Computed values

| crystal | space group | functional | result |
|---|---|---|---|
| MgZrPtAg | F-43m | DFT (r2SCAN) | C44 49.11 GPa; Poisson's ratio (Hill) 0.371; polycrystalline longitudinal sound velocity 4.328 km s⁻¹; transverse elastic wave velocity in the polycrystal 1.962 km s⁻¹; Debye temperature from elastic wave velocities 251.5 K |
| TaNi6Tl | P4/mmm | MACE-MPA-0 (machine-learned potential) | C44 91.09 GPa; Poisson's ratio (Hill) 0.292; polycrystalline longitudinal sound velocity 4.874 km s⁻¹; transverse elastic wave velocity in the polycrystal 2.643 km s⁻¹; Debye temperature from elastic wave velocities 373.2 K |
| Sc2Ga2AlN5 | R3m | MACE-MPA-0 (machine-learned potential) | C44 90.90 GPa; Poisson's ratio (Hill) 0.290; polycrystalline longitudinal sound velocity 8.164 km s⁻¹; transverse elastic wave velocity in the polycrystal 4.443 km s⁻¹; Debye temperature from elastic wave velocities 680.9 K |
| NbZn2Ag | P4/mmm | PET-OMAD-S (machine-learned potential) | C44 79.87 GPa; Poisson's ratio (Hill) 0.320; polycrystalline longitudinal sound velocity 4.732 km s⁻¹; transverse elastic wave velocity in the polycrystal 2.434 km s⁻¹; Debye temperature from elastic wave velocities 326.7 K |
| MgSc2N | R-3m | MACE-MPA-0 (machine-learned potential) | C44 25.25 GPa; Poisson's ratio (Hill) 0.244; polycrystalline longitudinal sound velocity 6.450 km s⁻¹; transverse elastic wave velocity in the polycrystal 3.752 km s⁻¹; Debye temperature from elastic wave velocities 474.8 K |
| MgCd4Te5 | I-4m2 | PET-OMat-S (machine-learned potential) | C44 17.90 GPa; Poisson's ratio (Hill) 0.335; polycrystalline longitudinal sound velocity 3.171 km s⁻¹; transverse elastic wave velocity in the polycrystal 1.579 km s⁻¹; Debye temperature from elastic wave velocities 159.8 K |
| Ag2HfP2 | P-3m1 | hybrid DFT (HSE06) | C44 69.80 GPa; Poisson's ratio (Hill) 0.285; polycrystalline longitudinal sound velocity 4.638 km s⁻¹; transverse elastic wave velocity in the polycrystal 2.544 km s⁻¹; Debye temperature from elastic wave velocities 319.7 K |
| AgCuAl2Se4 | I-4 | PET-MAD-S 1.6+D3(BJ) (machine-learned potential) | C44 28.67 GPa; Poisson's ratio (Hill) 0.348; polycrystalline longitudinal sound velocity 4.325 km s⁻¹; transverse elastic wave velocity in the polycrystal 2.088 km s⁻¹; Debye temperature from elastic wave velocities 246.9 K |
| Cd3Hg2Se2Te3 | R3m | DFT-PBEsol | C44 12.30 GPa; Poisson's ratio (Hill) 0.358; polycrystalline longitudinal sound velocity 3.081 km s⁻¹; transverse elastic wave velocity in the polycrystal 1.447 km s⁻¹; Debye temperature from elastic wave velocities 153.0 K |
| Rh3Cu2In | P4/mmm | PET-OMat-S (machine-learned potential) | C44 92.39 GPa; Poisson's ratio (Hill) 0.353 |
| LaAg2GaS4 | I-4 | MACE-MPA-0 (machine-learned potential) | C44 6.48 GPa; Poisson's ratio (Hill) 0.433; polycrystalline longitudinal sound velocity 3.487 km s⁻¹; transverse elastic wave velocity in the polycrystal 1.202 km s⁻¹; Debye temperature from elastic wave velocities 138.0 K |
| CuAl3As2Se2 | P-4m2 | MACE-MPA-0 (machine-learned potential) | C44 40.16 GPa; Poisson's ratio (Hill) 0.311; polycrystalline longitudinal sound velocity 5.177 km s⁻¹; transverse elastic wave velocity in the polycrystal 2.708 km s⁻¹; Debye temperature from elastic wave velocities 318.0 K |
| LiCuAl2Se4 | I-4 | PET-MAD-S 1.6 (machine-learned potential) | C44 33.86 GPa; Poisson's ratio (Hill) 0.293; polycrystalline longitudinal sound velocity 4.533 km s⁻¹; transverse elastic wave velocity in the polycrystal 2.452 km s⁻¹; Debye temperature from elastic wave velocities 289.4 K |
| BaGa2O4 | I41/a | SevenNet-l3i5 (machine-learned potential) | C44 15.21 GPa; Poisson's ratio (Hill) 0.401; polycrystalline longitudinal sound velocity 4.649 km s⁻¹; transverse elastic wave velocity in the polycrystal 1.887 km s⁻¹; Debye temperature from elastic wave velocities 260.1 K |
| BaPd2Sb | R-3m | PET-OMAD-S (machine-learned potential) | C44 14.95 GPa; Poisson's ratio (Hill) 0.310; polycrystalline longitudinal sound velocity 3.516 km s⁻¹; transverse elastic wave velocity in the polycrystal 1.844 km s⁻¹; Debye temperature from elastic wave velocities 210.1 K |
| Hf3PtAl3Si2 | P-62m | MACE-MPA-0 (machine-learned potential) | C44 104.6 GPa; Poisson's ratio (Hill) 0.309; polycrystalline longitudinal sound velocity 5.091 km s⁻¹; transverse elastic wave velocity in the polycrystal 2.678 km s⁻¹; Debye temperature from elastic wave velocities 347.9 K |
| HfZr3Ti2N6 | P-3m1 | PET-OMat-S (machine-learned potential) | C44 162.1 GPa; Poisson's ratio (Hill) 0.262; polycrystalline longitudinal sound velocity 7.425 km s⁻¹; transverse elastic wave velocity in the polycrystal 4.219 km s⁻¹; Debye temperature from elastic wave velocities 623.4 K |
| BeAg2SnTe4 | I-42m | PET-OMat-S (machine-learned potential) | C44 20.99 GPa; Poisson's ratio (Hill) 0.331; polycrystalline longitudinal sound velocity 3.296 km s⁻¹; transverse elastic wave velocity in the polycrystal 1.656 km s⁻¹; Debye temperature from elastic wave velocities 176.0 K |
| Zn5SeTe4 | R-3m | DFT-PBEsol | C44 28.52 GPa; Poisson's ratio (Hill) 0.338; polycrystalline longitudinal sound velocity 3.777 km s⁻¹; transverse elastic wave velocity in the polycrystal 1.869 km s⁻¹; Debye temperature from elastic wave velocities 223.8 K |
| CrTiSi2C4 | P3m1 | MACE-MPA-0 (machine-learned potential) | C44 60.48 GPa; Poisson's ratio (Hill) 0.283 |
| In2Al3Sb5 | I-4m2 | PET-OMAD-S (machine-learned potential) | C44 31.48 GPa; Poisson's ratio (Hill) 0.274; calculated Vickers hardness (empirical relation) 3.652 GPa; polycrystalline longitudinal sound velocity 3.981 km s⁻¹; transverse elastic wave velocity in the polycrystal 2.222 km s⁻¹; Debye temperature from elastic wave velocities 234.1 K |
| NaCaTeI | R3m | PET-OMAD-S (machine-learned potential) | C44 8.95 GPa; Poisson's ratio (Hill) 0.273; polycrystalline longitudinal sound velocity 2.837 km s⁻¹; transverse elastic wave velocity in the polycrystal 1.585 km s⁻¹; Debye temperature from elastic wave velocities 163.9 K |
| MoCu2Al | P4mm | MACE-MPA-0 (machine-learned potential) | C44 94.45 GPa; Poisson's ratio (Hill) 0.364; polycrystalline longitudinal sound velocity 5.540 km s⁻¹; transverse elastic wave velocity in the polycrystal 2.562 km s⁻¹; Debye temperature from elastic wave velocities 361.5 K |
| Ag2CaPbBr6 | R3 | LC-ωPBE+SOC | C44 7.19 GPa; Poisson's ratio (Hill) 0.403; polycrystalline longitudinal sound velocity 2.721 km s⁻¹; transverse elastic wave velocity in the polycrystal 1.098 km s⁻¹; Debye temperature from elastic wave velocities 118.0 K |
| Ga4In2PSb5 | P3m1 | MACE-MPA-0 (machine-learned potential) | C44 18.93 GPa; Poisson's ratio (Hill) 0.297; calculated Vickers hardness (empirical relation) 3.317 GPa; polycrystalline longitudinal sound velocity 3.804 km s⁻¹; transverse elastic wave velocity in the polycrystal 2.046 km s⁻¹; Debye temperature from elastic wave velocities 218.2 K |
| BaIrAsO6 | P312 | DFT (LDA) | C44 40.70 GPa; maximum local spin moment 1.034 μB; Poisson's ratio (Hill) 0.332; polycrystalline longitudinal sound velocity 5.146 km s⁻¹; transverse elastic wave velocity in the polycrystal 2.579 km s⁻¹; Debye temperature from elastic wave velocities 357.0 K |
| Lu2CS | P63/mmc | hybrid DFT (HSE06) | C44 81.42 GPa; Poisson's ratio (Hill) 0.198; polycrystalline longitudinal sound velocity 5.068 km s⁻¹; transverse elastic wave velocity in the polycrystal 3.109 km s⁻¹; Debye temperature from elastic wave velocities 392.0 K |
| LaAuZnSb2 | P3m1 | PET-OMat-S (machine-learned potential) | C44 20.31 GPa; Poisson's ratio (Hill) 0.295; polycrystalline longitudinal sound velocity 3.301 km s⁻¹; transverse elastic wave velocity in the polycrystal 1.781 km s⁻¹; Debye temperature from elastic wave velocities 193.8 K |
| Fe3Si4 | I4/mmm | PET-OMat-S (machine-learned potential) | C44 65.47 GPa; Poisson's ratio (Hill) 0.350; polycrystalline longitudinal sound velocity 6.651 km s⁻¹; transverse elastic wave velocity in the polycrystal 3.198 km s⁻¹; Debye temperature from elastic wave velocities 479.1 K |
| SrCaAu2P2 | P-3m1 | DFT-PBEsol | C44 33.35 GPa; Poisson's ratio (Hill) 0.263; polycrystalline longitudinal sound velocity 4.188 km s⁻¹; transverse elastic wave velocity in the polycrystal 2.374 km s⁻¹; Debye temperature from elastic wave velocities 283.4 K |
| Ba2SrCa | P4mm | optB88-vdW | C44 11.34 GPa |
| BaCaSb | P4/nmm | PET-OMat-S (machine-learned potential) | C44 12.42 GPa; Poisson's ratio (Hill) 0.272 |